First-principles data

1. amorphous 1:1:2 indium-gallium-zinc oxide, Zn atom (bonded to 4 O; 2.85 Å from the defect) at an O vacancy holding one H (charge +1; as H on metal; the missing O was bonded to 1 In and 2 Zn; nearest metals Zn at 1.8 Å, Zn at 1.9 Å, In at 2.8 Å, Zn at 2.8 Å and Zn at 3.3 Å): r²SCAN (remark: not checked against measurements; a learned potential made the glass; without the cell's charged background, about 0.2 eV higher per unit of positive charge; with the core hole its sign may differ) Zn 1s BE shift (initial state only) vs. mean Zn BE of the defect-free film 0.19 eV, Zn 1s binding energy shift without final-state effects, relative to the same atom in the absence of the defect 0.33 eV
2. gaseous SiCpMe2, name: (cyclopentadienyl)dimethylsilicon: B2GP-PLYP-D3(BJ)//ωB97X-D3(BJ) (remark: not checked against measurements) first vertical ionization energy 7.04 eV, adiabatic ionization energy 5.46 eV, vertical first electron affinity 0.53 eV, AEA 1.21 eV, E(neutral) − E(anion) at the anion's equilibrium geometry 1.84 eV
3. ZrSi2 [Cmcm], (010) surface plane, outer planes as cut: Si/Si/Zr/Si2 at depths of 0.0/1.6/2.3/4.5 Å, axes: 3.7 × 14.8 × 3.7 Å: rev-vdW-DF2 (remark: not checked against measurements) surface formation energy (at mid-range chemical potentials) 2.05 J m-2, surface formation energy (Si-poor limit) 2.12 J m-2, surface formation energy (Si-rich limit) 1.99 J m-2
4. single interstitial Cu atom in a-SiBCN:H with 8% H, E_F at midgap: r²SCAN (remark: not checked against measurements; the glass is a bond-switching model; no lower charge was tried; the guest binds to a flaw of the glass in some cells) equilibrium charge state -1 e
5. Ge(111), with one Cl on each top Ge atom, etch step (*Ge)3GeCl + Cl(g) → (*Ge)2GeCl2 + *Ge• (Cl• breaking the Ge-Ge back bond), 1.25 nm² cell: r2SCAN+rVV10 (remark: its electronic state is in doubt; the saddle may be that of another motion; without the halogen atom's spin-orbit coupling) ΔZPE of the transition state relative to the separated reactants -0.02 eV
6. TiN(001)/a-Ta2O5/TiN(001) MIM structure with 5.2 added oxygen atoms per nm², mean line of the regular Ti atoms inside the electrode in a stack: r2SCAN ΔSCF (remark: one small model of the interface) titanium 2p3/2 photoelectron binding energy E_b below the Fermi level, calibrated to one experimental reference line 455.05 eV
7. substitutional N at the O site in low-density amorphous InGaZnO4 (ρ = 5.53 g/cm³), where the host O had one 1.90 Å bond to Ga and three bonds to In of 2.25, 2.25 and 2.32 Å: r²SCAN (remark: a learned potential made the glass; not checked against measurements, and a related check on crystals missed; a single hole may be bound too weakly; one site in one model) effective correlation energy U_eff 0.20 eV
8. Ru [P63/mmc], Al impurity on the (0001) surface, (01-19) vicinal, no reconstruction, average terrace width 10.5 Å, alternating A/B steps, first-layer Al_Ru at the base of step B (close-packed, triangular microfacet), 1 Al/8.1 Å of step: GGA-PBEsol (remark: converged only to about 0.04 eV) WF shift vs. the pristine surface 0.00 eV
9. gaseous tetrakis(trifluorophosphine)nickel (Ni(PF3)4), F atom (bonded to P; one of 12 alike), isolated-molecule calculation: r2SCAN+rVV10 F–P bond length 1.56 Å
10. fluorine at a coherent Σ3 (111)[1-10] twin boundary in face-centered cubic copper, replacing Cu, 1.51 solute atoms per nm²: r²SCAN (remark: the solute's site lies off the boundary plane) minimum F-Cu distance 2.29 Å, q_Bader(F solute) -0.75 e, expansion normal to the boundary relative to the clean boundary 0.02 Å
11. one HF molecule on free-standing monolayer h-BN with a ten-atom hole (two fused rings) whose 8 rim atoms each carry one H, the relaxed defect's two sides differ, and one is called the upper, in its physisorption well on the upper side: r2SCAN+rVV10 nearest H–B distance (H in the molecule, B in the sheet) 2.63 Å, F-H bond length in the molecule 0.942 Å, displacement of the most displaced sheet atom 0.63 Å, net spin moment 0.00 μ_B
12. α-quartz SiO2(0001) with 9.7 geminal silanols per nm², after adsorbing 5.6 HF per nm², 1.44 nm² cell: r2SCAN+rVV10 Bader charge before modification (mean), lifted surface O bonded to 1 added H -1.49 e, average Bader atomic charge after the modification, for lifted surface O bonded to 1 of the added H -1.22 e
13. amorphous Ga-Zn-O with Ga:Zn = 1:1, O atom (bonded to 3 Ga; 2.90 Å from the defect) at interstitial H (charge -1; as H on metal; nearest metals Zn at 1.6 Å, Ga at 2.2 Å, Ga at 2.4 Å, Ga at 2.9 Å and Ga at 3.0 Å): r²SCAN (remark: such values missed their lab check; a learned potential made the glass; usually not the lowest form at this charge) ¹⁷O C_Q 5.33 MHz, electric field gradient asymmetry parameter 0.59
14. Sn at the Σ5 (310)[001] symmetric tilt grain boundary in fcc Rh, substituting for Rh 0.6 Å from the boundary plane, one solute atom per 0.91 nm²: r²SCAN (remark: this method missed its lab check) solute binding energy relative to a substitutional site in bulk Rh, negative if bound -0.40 eV
15. amorphous indium-silicon-zinc oxide with a cation ratio of In:Si:Zn = 3:1:2: TASK (remark: a learned potential made the glass; not checked against measurements) mean m*_e (electron effective mass) 0.319 m0
16. MoCp2 adsorbed on Mo(111): rev-vdW-DF2 adsorbate net charge from Bader charge analysis -1.19 e, ΔΦ (after minus before adsorption) at one adsorbate per 1.55 nm² -0.56 eV, highest harmonic vibrational frequency of the adsorbate 3135 cm^-1
17. HfSiO4 [I41/amd], O vacancy (V_{O}), charge -1, spin 1/2, about Cs symmetry, nucleus: O with 1 Si at 1.69 Å and 2 Hf at 2.09 to 2.23 Å, 3.94 Å from the atom with the most spin, mean of 2 alike: DD-PBE0 on HSE06 geometries (remark: this charge is never the stable one; the sign means little, as η is near 1) nuclear quadrupole coupling constant of ¹⁷O 2.84 MHz
18. polar orthorhombic (Pca21) Hf0.5Zr0.5O2 with Y on 3.12% of the cation sites and Ta on 3.12% of the cation sites, stress-free boundary conditions, one quasirandom Hf15Zr15YTaO64 simulation cell, whole-cell polarization switching that swaps polar and spacer layers: r2SCAN+rVV10 (remark: this method missed its lab check; another path to the same state is lower; real films switch at far lower fields) forward-switching intrinsic E_c, from the steepest gradient of the energy–polarization path 15.2 MV/cm, intrinsic E_c from the steepest slope of the path (backward) 15.8 MV/cm
19. (110)-oriented SrTiO3/CaZrO3 perovskite superlattice, 1 and 1 cation planes in turn, stress-free, space group Ccc2, pseudocubic axes a ≤ b: r2SCAN+rVV10 (remark: this method missed its lab check; the cell is polar, so this may be a frozen ferroelectric's response; omits the quantum motion that keeps real SrTiO3 non-polar) soft phonon frequency for polarization along a 86 cm^-1, soft-mode frequency along the b axis 86 cm^-1, frequency of the c-polarised soft phonon 121 cm^-1, relative contribution of the soft mode to the lattice dielectric constant along a 0.13, soft-mode fraction of the ionic dielectric constant along b 0.13, soft-mode fraction of the ionic dielectric constant along c 0.19
20. amorphous 4:2:3 indium-gallium-zinc oxide, O atom (of a hydroxyl; neighbours Ga at 1.95 Å (which has 3 O), Zn at 2.26 Å (4 O), In at 2.35 Å (5 O); H at 1.022 Å; 1.02 Å from the defect) at interstitial H (charge -1; as a hydroxyl; nearest metals Zn at 2.3 Å, Ga at 2.3 Å, Zn at 2.6 Å, Zn at 2.7 Å and In at 2.7 Å): HSE06 ΔSCF on r2SCAN geometries (remark: a learned potential made the glass; metals trap two of the electrons, and in HSE06 such forms are almost never as stable as charge +1; without the cell's charged background, about 0.2 eV higher per unit of positive charge) ΔBE(O 1s) relative to the O mean in the defect-free film 0.68 eV
21. amorphous 4:1:1 indium-gallium-zinc oxide, O atom (neighbours In at 2.06 Å (which has 5 O), In at 2.10 Å (5 O), In at 2.13 Å (5 O); 2.61 Å from the defect) at an O vacancy (charge 0; the missing O was bonded to 2 In and 2 Ga; nearest metals Ga at 1.5 Å, Ga at 1.7 Å, In at 2.3 Å, In at 2.4 Å and Ga at 3.4 Å): HSE06 on r2SCAN geometries (remark: such values missed their lab check; a learned potential made the glass; the structure isn't a minimum in HSE06) ¹⁷O C_Q 4.78 MHz, electric field gradient asymmetry parameter 0.24
22. hydroxylated monoclinic HfO2(-111) surface (2.3 terminal OH/nm², 2.3 bridging OH/nm²), surface Hf atom (bonded to 6 O, and to 2 O of the adsorbate; 1.6 Å below the adsorbate-free surface's top heavy atom) beside the adsorbed product of the step O-Hf(NEtMe)3* + O3 → O-Hf(NEtMe)2(NMeCHMe-OOOH)* (earlier: Hf(NEtMe)4 binds at O-H and loses NEtMe as HNEtMe), at a coverage of 0.76/nm²: r2SCAN+rVV10 (remark: the product may have lower forms) min. Hf-O bond distance 2.05 Å, largest bond length d(Hf–O) 2.19 Å, shortest Hf(surface)–O(adsorbate) bond length 2.40 Å, length of the longest hafnium–oxygen bond to the adsorbed species 2.55 Å
23. amorphous SiCN:H with a hydrogen content of 39 at.% (simulation cell Si36N22C28H54), reaction Si-N + HBr → Si-Br + H-N of one molecule with one Si-N bond, at one 1.76 Å bond chosen for a low-energy saddle point, where the attacked Si has 1 H, 1 N and 2 C neighbours and the leaving N has 3 Si, its other bonds lying at 112° and 128° to this one: PBE0-D3(BJ) on r2SCAN+rVV10 geometries (remark: the glass is a bond-switching model) computed zone-centre energy gap of the cell prior to the molecule's arrival 5.67 eV, computed E_g (supercell, Γ, product state) 5.59 eV
24. adsorbate-free W(110), surface W atom (bonded to H and 10 W; level with the adsorbate-free surface's top heavy atom; one of 2 alike) beside reacted MeSH (split into CH3S (on W) and H (on W)), at a coverage of 0.88/nm²: r2SCAN on r2SCAN+rVV10 geometries (remark: other products may be lower) atoms-in-molecules (AIM) charge on W in the ground state 0.12 e, final-state partial charge on W from Bader analysis, including the charge of the core hole -0.46 e, max–min spread in initial-state W 4f7/2 chemical shifts among like atoms 0.07 eV
25. SiO2 on the polar faces of 4H-SiC (model 4), added N atom (bonded to 3 C at 1.56 to 1.57 Å; 0.9 Å into the 4H-SiC from the interface at the Si face (0001) of 4H-SiC) at a C dangling bond (backed by three C, a C on a Si site of the top layer) with N in place of the C (charge 0; 0.9 Å into the 4H-SiC from the interface at the Si face (0001) of 4H-SiC) in a stack: HSE (remark: one small model of the interface) IAO partial charge on N in the ground state -0.25 e
26. non-crystalline Si3N4 with 4.3 surface NH2 and 4.3 surface NH per square nanometer, reaction N-H* + HfCp(NMe2)3 → N-Hf(C5H5)(NMe2)2* + HNMe2 (HfCp(NMe2)3 = (cyclopentadienyl)tris(dimethylamido)hafnium) at a full inhibitor layer of benzenethiol (bound by PhSH + NH2* → C6H5S* + NH3; 3.4 per nm²), 1.16 nm² surface unit cell, gas-phase pressure of 10 Pa: transition-state theory on optB88-vdW//r2SCAN+rVV10 (remark: not checked against measurements; from a constrained structure, not a true saddle; its edge-sharing tetrahedra may be unusually reactive; one patch of a glass that a learned potential made; the final products' energy is unknown; the slab has a lower form; with estimated vibrations) lg(r_net / s⁻¹) per site, competing pathways excluded, T = 150 °C -80.0, lg(r_net / s⁻¹) per site, competing pathways excluded, T = 250 °C -65.6, lg(r_net / s⁻¹) per site, competing pathways excluded, T = 350 °C -55.7
27. single Ti atom on freestanding monolayer 1H-MoS2 with an O_S substitutional defect in the upper face: rev-vdW-DF2 on r2SCAN+rVV10 geometries (remark: the same calculation in r2SCAN+rVV10 missed its lab check) E_TS − E_free atom for penetration through the sheet -1.11 eV, energy relative to an adatom on the pristine sheet at the transition state for passing through 1.61 eV
28. a 4-atom In cluster on bare TiN(111), ending in Ti, unreacted with the surface: r2SCAN+rVV10 (remark: this method missed its lab check; a larger cell may hold a lower, longer shape; the slab's magnetism may be an artefact) energy of the heaped or upright form less the flat-lying form 1.04 eV
29. polar orthorhombic Hf0.5Zr0.5O2 (space group 29) with cation-site Mn at 9.38% and compensating O vacancies on 4.69% of the O sublattice, fully relaxed, single Zr15Hf14Mn3O61 SQS: r2SCAN+rVV10 (remark: not checked against measurements) direction-averaged optical permittivity 4.86
30. intergranular diffusion of Ge in fcc Au along the (321)[-111] symmetric tilt CSL boundary (Σ7): GGA-PBEsol (remark: the same calculation in r2SCAN missed its lab check) solute segregation energy from the preferred site in bulk gold (negative for binding) -0.62 eV
31. gas-phase ion-pair formation e⁻ + GeMe(NH2)2 → GeMe(NH2)⁺ + NH2⁻ + e⁻: CCSD(T)//ωB97X-D3(BJ) (remark: not checked against measurements) minimum energy thermochemically required for the reaction at 0 K 9.38 eV
32. CH3CHCHC(CH3)O on the Al/Ni-terminated (110) surface of NiAl: RPBE//rev-vdW-DF2 (remark: the same calculation in rev-vdW-DF2 missed its lab check) surface binding energy of the adsorbate, E_b (negative if bound) 0.26 eV, E_f [CH4(g)/H2O(g)/H2(g) reference] 6.22 eV